Computed values

RPBE run on O at the symmetric Σ5 (310)[001] tilt GB in W (bcc), GB solute coverage = 1.26 atoms nm⁻² (remark: the same calculation in r2SCAN missed its lab check) finished: segregation energy from its most stable site in bulk W (negative if bound) (most stable site) = -2.52 eV
RPBE run on B diffusion along the coherent interface of W(001) with TiN(001), 1:1 supercell match, relative rotation 0°, with the strain (5.9% and 5.9%) applied to TiN (remark: the same calculation in r2SCAN missed its lab check; an idealized interface) finished: segregation energy from its most stable site in bulk W (negative if bound) = -1.43 eV